First-principles data

YTaN2 (P63/mmc), Lu substituting for Y, 1 in 8 by PBEsol → lattice constant a 3.148 Å, lattice constant c 10.97 Å, mean distance from the doped site to its 6 nearest neighbours 2.304 Å, change in volume per atom -0.482 %
KH2NiPO5 (Pmn21), (100) surface, 11.0 Å film by HISS → calculated band gap 5.6 eV
Zr2PtAu3 (P4mm, no. 99), Mo_{Zr} defect (next to 6 Au and 4 Pt), 1 in 8 by PET-OMat-S (machine-learned potential) → substitution energy 3.1 eV
pyrochlore In2Si2O7, Te_{Si} defect, 1 in 8 by DD-RSH-CAM → calculated widest gap near the Fermi level 3.321 eV, calculated gap between filled and empty levels 3.321 eV
LaTiO3 (C2/m, no. 12), (001) surface, 11.7 Å film by r²SCAN → mean distance to the nearest neighbour 1.978 Å, distance between the film's outermost nuclei 9.700 Å, shortest distance between two atoms 1.775 Å
HfPdGa2 (Pnma), (100) surface, 16.3 Å film by HSE12s+SOC (remark: doubtful: it includes the strain energy of another functional's geometry) → surface energy 1.9 J/m²
FeVO4 (Imma, no. 74), v_{Fe}^0 defect, 24-atom cell by CAM-B3LYP → calculated widest gap near the Fermi level 3.541 eV, calculated gap between filled and empty levels 3.541 eV, net spin moment of the cell 4 μB, largest spin moment on one atom 3.175 μB [observed: undoped FeVO4 (P-1): optical gap = 2.1 eV]
Co4Cu, (110) film, about 12 Å thick ({210} on the underlying cubic axes), with Ni for the outermost Co by HSE06 → density of states within about 0.2 eV of the Fermi level 0.197 states/eV per atom, spin polarisation near the Fermi level 29.92 %, largest spin moment on one atom 2.139 μB
La2CrGa6 (Fm-3m, no. 225), (110) surface, 12.6 Å film by r²SCAN (remark: not the ground state) → net moment 0.4 μB per atom
InAlS2 (I4/mcm, no. 140), V_{S}^0 defect, 32-atom cell, from the pure elements by r²SCAN → defect formation energy 3.6 eV
CsRb2IrO4 (I-4m2, no. 119), V_{O}^0 defect, 32-atom cell by HSE06 (remark: doubtful) → net spin moment of the cell 8 μB
NbNi2, (001) film, about 11 Å thick (on the ordered crystal's own axes), with V for the outermost Nb by PBEsol → mean distance to the nearest neighbour 2.445 Å, height between the outermost atoms 8.491 Å, distance from a replaced site to the nearest atom of the rest of the film 2.409 Å
Pt5Al (P-62m), (10-10) surface, 4.1 Å film by HSE06 → calculated band gap 0.0 eV
In2ZrSe3 (P21/m, no. 11), As_{Se} defect (3-fold site), 1 in 12 by r2SCAN+rVV10 → lattice constant a 7.723 Å, lattice constant b 3.880 Å, lattice constant c 10.52 Å, mean distance from the doped site to its 3 nearest neighbours 2.731 Å, change in volume per atom -3.344 %
InBr2 (Pnna), (001) surface, 5.2 Å film by r²SCAN → surface energy 0.1 J/m²
Gd2Au2Sn (P4/mbm, no. 127) by WC → net moment 2.8 μB per atom
Li3NdBi2 (P-3m1, no. 164), (11-20) surface, 4.7 Å film by PBEsol (remark: doubtful: differences from other cells or methods may come from unequal k-meshes, smearings or other settings) → largest spin moment on one atom 3.291 μB
Cd2SSe (P3m1, no. 156), (11-20) surface, 6.3 Å film by HSE06@PBE → calculated smallest direct gap 2.686 eV
AgSnCl3 (R-3, no. 148), (10-10) surface, 4.1 Å film by PBEsol → calculated band gap 3.1 eV
FeGaAl (I4mm, no. 107) by rSCAN (remark: doubtful: the gap is so narrow that the bands may be inverted) → hole mass (harmonic mean over directions) 0.242 m_e
Ti3Nb3Ge4 (C2, no. 5), Al_{Ge} defect (site 1 of 3), 1 in 12 by r²SCAN → substitution energy 0.7 eV
Cd5S2Se3 (C2, no. 5) by TM (remark: doubtful: it includes the strain energy of another functional's geometry) → energy of formation -0.5 eV per atom
VW4Si10 (Fmmm, no. 69), v_{W}^0 defect (site 2 of 2), 45-atom cell, from the pure elements by PBEsol → defect formation energy 3.6 eV
V5MoFe4 (P4/mmm, no. 123) by MACE-MPA-0 (machine-learned potential) → volume 13 Å³ per atom